HCl on Al/Co-terminated CoAl(110) by detailed balance with unit sticking on rev-vdW-DF2 (remark: this method missed its lab check on binding energies) → log10 of the desorption rate constant in s⁻¹ (200 °C) 11.4, log10 of the desorption rate constant in s⁻¹ (300 °C) 11.8, log10 of the desorption rate constant in s⁻¹ (400 °C) 12.0
gaseous MoH(cyclo[CH2CHCHCHCHCHCH])(OSiF(OSiH3)2)(CO)2 by ωB97X-D3(BJ) (remark: a species has a lower, rearranged form) → dipole moment 5.06 D